## YTi2NbO8 (I-4)
MACE-MPA-0 (machine-learned potential) results
elastic tensor component C11: 270.3 GPa
elastic tensor component C12: 196.9 GPa
elastic tensor component C13: 108.3 GPa
elastic tensor component C33: 191.8 GPa
elastic tensor component C44: -13.52 GPa

## La2Ag4InGa (R-3m)
PET-MAD-S 1.6 (machine-learned potential) results
elastic tensor component C11: 62.19 GPa
elastic tensor component C12: 71.33 GPa
elastic tensor component C13: 60.27 GPa
elastic tensor component C33: 79.98 GPa
elastic tensor component C44: 0.58 GPa